Computed values

| compound | symmetry | system | method | result |
|---|---|---|---|---|
| ordered Mg0.8Cd0.2Se | P3m1, No. 156 | - | r2SCAN and r2SCAN+rVV10 | maximum Pockels coefficient r_max 1.08 pm/V; max. electro-optic FOM (n³r) 10.6 pm/V; maximum electro-optic figure of merit n³r/ε (ε along the field) 1.49 pm/V |
| ordered Zr0.5Ti0.5O2 | P2/c, No. 13 | inner-shell 2p3/2 electrons of Ti atoms | HSE06 | electron binding energy with the valence band edge Ev taken as zero 454.97 eV |